CH3CH2I* dissociation to C2H5* + I* on CH2CHCH2/Mo(110) with 2.7 CH2CHCH2 species/nm², slab area 1.12 × 10⁻¹⁴ cm² per cell by rev-vdW-DF2 (remark: not checked against measurements) => reaction energy at infinite separation of the adsorbed species -2.00 eV
the reaction Ta(CH3)3(NH3)Cl2* → Ta(CH3)3(NH2)Cl2* + H* on N-terminated ε-TaN(10-11) by RPBE//rev-vdW-DF2 (remark: this method puts whole depositions too far uphill; a bond is so stretched that an adsorbate may be little more than its pieces; a pose with a barely broken bond is lower) => reaction energy at infinite separation of the adsorbed species -0.45 eV
reaction AlH(N(CH3)2)* → Al(N(CH3)2)* + H* on Al-terminated D023-ZrAl3(110) by r²SCAN+rVV10//rev-vdW-DF2 (remark: this method puts whole depositions too far uphill) => reaction energy at infinite separation of the adsorbed species 0.28 eV
surface reaction NiCl2* + Si* ⟶ NiCl* + SiCl* on the Ni(111) slab by optB88-vdW//rev-vdW-DF2 (remark: this method puts whole depositions too far uphill) => reaction energy at infinite separation of the adsorbed species 0.11 eV
the reaction AlH(CH3)2* → AlH(CH3)* + CH3* on Al-terminated RuAl(100) precovered with 13.0 F per nm², 1.07 nm² cell by rev-vdW-DF2 (remark: this method puts whole depositions too far uphill; the surface itself rearranges; a bond is so stretched that an adsorbate may be little more than its pieces; the layer rearranges into a higher form than its reference, and a lower one may exist) => reaction energy at infinite separation of the adsorbed species -1.88 eV
α-cristobalite SiO2(101) surface with a single-silanol density of 4.9 nm⁻², reaction O-Sb(OEt)2* + O → O-Sb(OEt)(OCHMe)* + OH (hydrogen abstraction by a radical; following O-H* + Sb(OEt)3 → O-Sb(OEt)2* + EtOH; the grafted Sb is bonded to one O of the surface), slab model with a 1.63 nm² lateral cell by ωB97M-V//r²SCAN+rVV10 (remark: not checked against measurements) => ΔE_rxn from the separated reactants to the separated products -0.25 eV
the reaction SiICH3* → CH3* + SiI* on Si-terminated ZrSi2(021) (axes c < a < b) by optB88-vdW//rev-vdW-DF2 (remark: not checked against measurements) => reaction energy at infinite separation of the adsorbed species -0.49 eV
the reaction Co(EtCp)* → Co(cyclo[C(CHCH3)CHCHCHCH])* + H* on Co/Si-terminated CoSi2(110) by rev-vdW-DF2 (remark: this method puts whole depositions too far uphill; the surface itself rearranges) => reaction energy at infinite separation of the adsorbed species -0.08 eV
GeSe2 with an amorphous structure, reaction Ge-Se + H2S → Ge-SH + H-Se of one molecule with one Ge-Se bond, local geometry of one site selected for a low transition state: Ge–Se 2.4 Å, Ge–Se–Ge 81°, 4 Se nearest neighbours at the attacked Ge, 2 Ge at the leaving Se by r²SCAN on r²SCAN+rVV10 geometries (remark: the same calculation in r2SCAN+rVV10 missed its lab check on reaction energies; a learned potential made the glass) => ΔE_rxn (vs. free molecule + empty glass, negative = favourable) 0.38 eV
otherwise H-covered Si(110), reaction Br* + H* → HBr(g) (recombinative desorption) at two top atoms that face each other across a trough (Si-Br and Ge-H), 1.25 nm² cell by HSE06-D3(BJ)//r²SCAN+rVV10 (remark: not checked against measurements) => reaction energy to the separated products 2.98 eV
Ge(100)-(2×1), with one H on each dimer atom, etch step (*Ge)Ge(OH)3 + HF(g) → *GeH + GeF(OH)3(g) (HF breaking the last Ge-Ge back bond; once the site has reacted with 2 H2O), 1.28 nm² cell by r²SCAN+rVV10 (remark: not checked against measurements; may include the relief of strain in an etched pit) => ΔE (separated reactants → separated products) 0.01 eV, reaction energy from separated reactants to adsorbed products -0.47 eV, E_des of the gaseous product 0.47 eV
the reaction cyclo[C(CH2CH3)CH2CH2CH2CH]* → cyclo[C(CH2CH3)CH2CH2CHCH]* + H* on Al-terminated Ni2Al3(10-11) by r²SCAN+rVV10//rev-vdW-DF2 (remark: not checked against measurements) => reaction energy at infinite separation of the adsorbed species -0.07 eV
amorphous hydrogenated silicon with 10 at.% hydrogen content (simulated as H12Si108), reaction Si-H + HCl → Si-Cl + H2 of one molecule with one Si-H bond, chosen typical bond 1.49 Å, attacked Si 2×H + 2×Si, leaving H 1×Si by r²SCAN on r²SCAN+rVV10 geometries (remark: the same calculation in r2SCAN+rVV10 missed its lab check on reaction energies; a learned potential made the glass; some cells of the glass have a lower form) => reaction energy (relative to the gas-phase molecule and pristine glass, by-product in the gas phase, negative if exothermic) 0.00 eV
MgF2 (110) surface, ligand transfer F* + SiHCl(CH3)2 → Cl* + SiHF(CH3)2, which hands Cl to a top Mg atom (originally bonded to 5 F), periodic surface cell, 1.58 nm² in area by ωB97M-V//r²SCAN+rVV10 (remark: not checked against measurements; the ligand ends on another atom) => ΔEr from the lowest-energy bound state found to the separated products 1.26 eV
W(110) with 0.9 Cl per nm² on its terrace, etch step *WCl2 + *Cl → WCl3(g) (the W is an adatom, and takes Cl from the terrace), 1.13 nm² cell by RPBE//r²SCAN+rVV10 (remark: not checked against measurements) => E_rxn to the adsorbed product state 0.63 eV
ZnSnO3 with an amorphous structure, reaction Zn-O + HCl → Zn-Cl + H-O of one molecule with one Zn-O bond, one reaction site selected for a low transition state, bond length 2.01 Å, 4 O on the attacked Zn, 2 Sn and 1 Zn on the leaving O, angles to that bond at O of 98° and 132° by rev-vdW-DF2 on r²SCAN+rVV10 geometries (remark: the same calculation in r2SCAN+rVV10 missed its lab check on reaction energies; a learned potential made the glass; other bonds change too; the search is unsure in glasses with a metal; the molecule falls apart with no barrier; includes a lasting rearrangement of the glass) => ΔE_rxn (vs. free molecule + empty glass, negative = favourable) 0.43 eV